At the r2SCAN+rVV10 level, Tl2MgCl8 (C2/m) shows an incompressibility of 17 GPa.

According to DFT-r2SCAN, the V₃Si (120) surface (P4₂/n) has a γ_surf of 2.37 J/m2.

According to r2SCAN+rVV10, Li₁₀BaMg₂ (Fmmm) has an incompressibility of 15 GPa.

According to DFT-r2SCAN, the AgZn₂InPo₄ (110) surface (I4̄2m) has a r2SCAN molecular adsorption energy of CH₄ of -0.08 eV.

According to evGW0, MgPdF₆ (R3̄) has a theoretical VBM–CBM gap of 6.48 eV.

According to r2SCAN+rVV10, the Y₃Pd₂ (112̄0) surface (R3̄) has a γ_surf of 1.27 J/m2.

At the r2SCAN+rVV10 level, Pr₂Au₅Zn₅ (Cmmm) (remark: 4f moments left out) shows a magnetization M of 0.00 μ_B/atom.

At the DFT-r2SCAN level, a neutral Cu-site vacancy in CuIn₂AsTe₂ (I4̄m2) shows a ΔM_tot per vacancy of 0.00 Bohr magnetons.

According to QSGW with the vertex, Ti₃SnO₈ (P2) has a bandgap Eg (QSGW + vertex) of 4.66 eV and a vertex-corrected QSGW direct band gap of 4.82 eV.

According to DFT-r2SCAN, Mn2Pd3 (I4/mmm) has an E_f of -0.48 eV/atom.

At the the study of adsorption in HSE06+D4 (starting from r2SCAN's structures) level, the SrAgP (101̄2) surface (P6₃/mmc) shows an O adsorption energy (HSE06+D4) of -0.31 eV, a S adsorption energy (HSE06+D4) of -1.28 eV and an E_ads(O) − E_ads(S) (HSE06+D4) of 0.97 eV.

At the DFT-HSE06 level, PtC₄O₂N₂H₁₀Cl₂ (P1̄) shows a theoretical direct gap Eg^dir of 4.40 eV and a theoretical band gap in the presence of spin-orbit coupling of 4.10 eV.

At the CCSD(T) on pairs of molecules (with Hartree-Fock, MP2 and D4 for the rest) level, C₂F₆ (C2/m) shows a coupled-cluster CCSD(T) lattice energy E_latt of 26.3 kJ/mol.

According to r2SCAN+rVV10, the CaInBr₃ (010) surface (Cmcm) has an ionization potential (IP) of 5.91 eV.

According to DFT-HSE06, AgCuAl₂Te₄ (I4̄) has a theoretical VBM–CBM gap of 2.07 eV.

According to DFT-r2SCAN, the (310) surface of SrAg9Zn2 (I41/amd) has a γ_surf of 0.91 J/m2.